Within HSE06, the v(C)–H(i) complex in 4H-carborundum (space group P6_3mc) (C_k site, net magnetic moment 1 μB when the charge is 0 and 0 μB when it is -1) (remark: such values missed their lab check) is found to have a FWHM at 0 K of the luminescence from hole capture by a centre of charge -1 of 0.40 eV.

Within HISS, Zn on Al's site next to a vacancy of Al in wurtzite AlN (space group P63mc) (net spin 3 μB at charge +1 and 2 μB at charge 0) (remark: the same atoms are lower as another defect; the spin is unsure; may be a broken-symmetry spin state; such values missed their lab check) is found to have a FWHM at 0 K of the luminescence from electron capture by a centre of charge +1 of 0.52 eV.

Within HISS, the Nb(Hf)–Si(Hf) complex in m-hafnium(IV) oxide (total magnetic moment 0 μB for q = +1 and 1 μB for q = 0) (remark: the host also self-traps holes; such values missed their lab check) is found to have a FWHM at 0 K of the luminescence from hole capture by a centre of charge 0 of 0.59 eV.

The Ge(Hf) defect in ordered Hf0.5Zr0.5O2 (space group Pc) (total magnetic moment 1 μB for q = -1 and 0 μB for q = -2) was studied in HSE06 (remark: one charge is never the lowest (negative U); such values missed their lab check), where its FWHM at 0 K of the luminescence from electron capture by a centre of charge -1 equals 0.58 eV.

The Al(Si)–S(Si) complex in c-elemental silicon (total magnetic moment 0 μB for q = +1 and 1 μB for q = 0) was studied in DD-r2SCAN (remark: such values missed their lab check), where its FWHM at 0 K of the luminescence from electron capture by a centre of charge +1 equals 0.03 eV and its FWHM at 0 K of the luminescence from hole capture by a centre of charge 0 equals 0.16 eV.

Within r²SCAN, the C(O) defect in α-aluminum(III) oxide (spin state with total moment 1 μB for defect charge -1 and 0 μB for defect charge -2, metastable form of the defect at charge -1) (remark: such values missed their lab check) is found to have a FWHM at 0 K of the luminescence from electron capture by a centre of charge -1 of 0.75 eV and a FWHM at 0 K of the luminescence from hole capture by a centre of charge -2 of 0.73 eV.

Within r²SCAN, the F(N)–Ge(Ga) complex in wurtzite gallium mononitride (space group P6_3mc) (total magnetic moment 1 μB for q = +2 and 0 μB for q = +1) (remark: one charge is never the lowest (negative U); the pair isn't bound at some charges; such values missed their lab check) is found to have a FWHM at 0 K of the luminescence from electron capture by a centre of charge +2 of 0.43 eV.

Within HSE06, Na on C's site in C (space group Fd-3m) (net spin 1 μB at charge -2 and 0 μB at charge -3) (remark: an unsure charge correction; such values missed their lab check) is found to have a FWHM at 0 K of the luminescence from electron capture by a centre of charge -2 of 0.16 eV and a FWHM at 0 K of the luminescence from hole capture by a centre of charge -3 of 0.15 eV.

The K(Ga) defect in beta-gallium sesquioxide (at the Ga site with 4 O neighbors (average distance 1.84 Å), spin moment 4 μB in the +2 charge state and 3 μB in the +1 charge state, with the +1 charge state in a metastable structure) was studied in DD-r2SCAN (remark: the same atoms are lower as another defect; the spin is unsure; such values missed their lab check), where its FWHM at 0 K of the luminescence from electron capture by a centre of charge +2 equals 0.58 eV.